Q: What does r2SCAN give for tetragonal Mg<sub>4</sub>PdCu [I422, tetragonal]?
A: The formation energy is -0.31 eV per atom.

Task: estimate the PBEsol result for cubic TiMoRu<sub>2</sub> [Fm-3m, cubic].
Answer: volume 14.3 Å³ per atom

Q: What does r2SCAN+U give for orthorhombic CuNb<sub>2</sub>O<sub>6</sub> [I222, orthorhombic]?
A: The energy above competing phases is 26 meV/atom.

Task: estimate the r2SCAN result for trigonal NaSrMg [P3m1, trigonal].
Answer: density 2.05 g/cm³, cohesive energy 1.55 eV/atom and states at Fermi level 0.627 per eV per atom

Task: estimate the r2SCAN+U result for Ni2MnF6 [P42/mnm].
Answer: net magnetic moment 0.00 μB per atom

Task: estimate the r2SCAN, harmonic result for trigonal HfZrO [P31m, trigonal].
Answer: lowest optical phonon at Γ (negative if imaginary) by r2SCAN 115 cm⁻¹, highest phonon at Γ without the LO shift by r2SCAN 450 cm⁻¹, lowest phonon among the waves that double the cell (negative if imaginary) by r2SCAN 79 cm⁻¹, most imaginary phonon (negative, or 0 if there is none) by r2SCAN 0 cm⁻¹, top of the phonon spectrum by r2SCAN 456 cm⁻¹ and mean phonon frequency by r2SCAN 240 cm⁻¹

Task: estimate the r2SCAN+U result for hexagonal MgMnGe<sub>3</sub>O<sub>8</sub> [P6<sub>3</sub>mc, hexagonal].
Answer: bulk modulus 162 GPa

Task: estimate the r2SCAN result for HfZrN2 [P63/mmc].
Answer: density 10.45 g/cm³, energy above competing phases 61 meV/atom, cohesive energy 7.32 eV/atom and states at Fermi level 0.15 per eV per atom

Task: estimate the r2SCAN+U, at 0 K, by one route result for monoclinic Ba<sub>2</sub>SmMoO<sub>6</sub> [C2/m, monoclinic].
Answer: spontaneous polarisation 0 μC/cm²

Q: What does HSE06 give for tetragonal ordered Mg<sub>0.5</sub>Zn<sub>0.5</sub>Br<sub>2</sub> [I4<sub>1</sub>cd, tetragonal]?
A: The computed band gap is 5.03 eV.

Task: estimate the r2SCAN+rVV10 result for trigonal LiZr<sub>3</sub>Co<sub>3</sub>SnBi<sub>2</sub> [P3m1, trigonal].
Answer: net magnetic moment 0.00 μB per atom

Q: What does r2SCAN give for tetragonal Cu<sub>5</sub>NiGa<sub>2</sub>S<sub>8</sub> [I-4m2, tetragonal]?
A: The density is 4.48 g/cm³, the energy above competing phases is 16 meV/atom, the cohesive energy is 3.86 eV/atom and the states at Fermi level is 0.60 per eV per atom.

Q: What does r2SCAN give for In6MoO12 [R-3]?
A: The lattice thermal conductivity along a at 300 K by the Boltzmann equation in r2SCAN is 2.07 W/(m K), the lattice thermal conductivity along b at 300 K by the Boltzmann equation in r2SCAN is 2.07 W/(m K), the lattice thermal conductivity along c at 300 K by the Boltzmann equation in r2SCAN is 2.48 W/(m K), the free path beyond which half of the heat is carried at 300 K by the Boltzmann equation in r2SCAN is 12.9 nm, the mean lattice thermal conductivity with one isotope of each element at 300 K by the Boltzmann equation in r2SCAN is 2.21 W/(m K) and the share of the heat-carrying phonons' scattering that is by four-phonon collisions at 300 K by the Boltzmann equation in r2SCAN is 11.0 %.

Q: What does HSE06 give for orthorhombic MnPdO<sub>4</sub> [P2<sub>1</sub>2<sub>1</sub>2, orthorhombic]?
A: The computed least direct gap is 2.13 eV, the density is 6.48 g/cm³ and the energy above competing phases is 108 meV/atom.

Q: What does r2SCAN+rVV10 give for orthorhombic W<sub>2</sub>SiS<sub>6</sub> [Aem2, orthorhombic]?
A: The net magnetic moment is 0.00 μB per atom.

Task: estimate the HSE06, on the structure from r2SCANh result for HP-Bi<sub>2</sub>O<sub>3</sub>.
Answer: electronic permittivity in HSE06 5.95